Calculated properties

When a 2D sheet of O6TeW is calculated with r²SCAN (remark: doubtful), the conduction band minimum below the vacuum level is 8.64 eV. We ran SevenNet-0 (machine-learned potential) on AlRh6Zr (P4/mmm) (-1% biaxial strain in the (001) plane) and found that its average volume per atom is 14.9 A^3/atom. We ran r2SCAN+D3(BJ) on BaI4V (P2/m) (remark: doubtful) and found that its average electron effective mass is 1.19 m_0. We ran LDA on F2MnS6 (C2/m) and found that its max. atomic spin moment ms is 4.359 Bohr magnetons. When CHfSiZr (R3m) is calculated with r²SCAN, the formation energy per atom is -0.81 eV atom⁻¹. We ran PET-OMat-S (machine-learned potential) on Mg2Pt3Zr2 (R-3m) and found that its average volume per atom is 19.4 A^3/atom. We ran r²SCAN on IrMo (Pnma) and found that its power reflection coefficient at 589 nm is 58.40 % and its optical constant n at 193 nm is 1.237. When Al7Co5 (Amm2) (+4.5% shear strain between [100] and [010]) is calculated with GGA-PBEsol, the average nearest-neighbor distance is 2.400 Å, the shortest bond length from Al to its first coordination sphere is 2.349 Å and the longest Al bond length in the first coordination shell is 2.874 Å. When CaO4Sr3 (Pm-3m) is calculated with HSE06, the average volume per atom is 16.5 A^3/atom. When Mo2S2Se4W (Cm) (-1.2% biaxial strain in the (001) plane) is calculated with r2SCAN+D3(BJ), the average volume per atom is 19.4 A^3/atom. We ran LDA on BPt6Zr2 (Fm-3m) (remark: doubtful: it includes the strain energy of another functional's geometry) and found that its formation energy per atom is -0.77 eV atom⁻¹. We ran MACE-MPA-0 (machine-learned potential) on CoGe4Pt2 (C2/m) and found that its minimum optical phonon frequency ω_min at the Γ point (imaginary modes negative) is 62.14 cm⁻¹. We ran r²SCAN on LaPt2Zn3 (P6/mmm) and found that its formation energy per atom is -0.78 eV atom⁻¹. When Br2Cl4K2Te (I4/mmm) is calculated with WC, the directionally averaged hole effective mass (harmonic mean) is 1.498 m_0. We ran PET-MAD-S 1.6+D3(BJ) (machine-learned potential) on C14H24Ge2 (C2/m) and found that its average volume per atom is 9.8 A^3/atom. We ran PET-OMat-S (machine-learned potential) on Pd3Mg7 (Im-3m) and found that its compression modulus is 58 GPa. When VTiNbS6 (Cm) (-0.75% uniaxial strain along [010]) is calculated with LDA, the net spin moment is 0.00 μB per atom. We ran GGA-PBEsol on Co2ErZr (Fm-3m) (+1.5% biaxial strain in the (110) plane) and found that its crystallographic density Dx is 9.500 g cm⁻³, its average nearest-neighbor distance is 2.744 Å, its shortest bond length from Co to its first coordination sphere is 2.741 Å, its longest Co bond length in the first coordination shell is 2.810 Å and its strain perpendicular to the (110) plane is -1.461 %. We ran GGA-PBEsol on Cl2GaI2Y (P-1) and found that its calculated bandgap is 1.62 eV. When AgCuAl2S4 (I-42m) (+1% biaxial strain in the (001) plane) is calculated with r²SCAN, the calculated bandgap is 1.76 eV. We ran GGA-PBEsol on NiO4V (P2/c) (at 3 GPa) and found that its average volume per atom is 9.0 A^3/atom. When N4TiVZr (Cmc21) is calculated with TM (remark: doubtful: it includes the strain energy of another functional's geometry), the formation energy per atom is -1.40 eV atom⁻¹. We ran GGA-PBEsol on HfPt4ScSi2 (Amm2) and found that its Debye temperature from elastic wave velocities is 332.5 K. We ran PET-OMAD-S (machine-learned potential) on AgScSrTe3 (Cmcm) and found that its formation energy per atom is -1.10 eV atom⁻¹. When C46H54Si2 (P-1) (at 2 GPa) is calculated with rVV10, the longest Si bond length in the first coordination shell is 1.902 Å and the volumetric change is -10.40 %. We ran GGA-PBEsol on Heusler NbCo2Al (Fm-3m) (-0.5% uniaxial strain along [001]) and found that its net spin moment is 0.50 μB per atom. In experiments on unstrained NbCo2Al (L2_1, Fm-3m), the saturation moment per atom is 0.338 μB. When Ag2GaLa4Zn (R3m) (R3m order with 25% unlike pairs) is calculated with PET-OMAD-S (machine-learned potential), the formation energy per atom is -0.43 eV atom⁻¹. When Ba3O4Zn (Amm2) is calculated with rSCAN, the average electron effective mass is 0.43 m_0. We ran rSCAN on Ba2WInO6 (Fm-3m) (on the lattice of Ba2WAlO6) and found that its calculated bandgap is 0.00 eV. When AgAlTe2 (I-42d) (+3% biaxial strain in the (100) plane, other dimensions held) is calculated with GGA-PBEsol, the directionally averaged hole effective mass (harmonic mean) is 0.216 m_0, the elastic strain energy is 16.18 meV/atom and the mean biaxial stress (tension positive) is 2.826 GPa. When AgCs2CuTe2 (P-6m2) is calculated with HSE06, the formation energy per atom is -0.75 eV atom⁻¹. We ran HSE06 on CuInSbSe4 (Imma) and found that its calculated bandgap is 0.00 eV.